First-principles data

Ta₂WSi₆ (C222, orthorhombic), tin substituting for silicon (SnSi) (next to 9 Si, 2 Ta and 3 W), with 4.17% tin
functional: DFT-PBEsol
density of states within about 0.4 eV of the Fermi level: 0.284 states/eV per atom

L10 ZnPd (P4/mmm), In substituting for Pd, 1 in 16
functional: DFT-r2SCAN
density of states within about 0.4 eV of the Fermi level: 0.271 states/eV per atom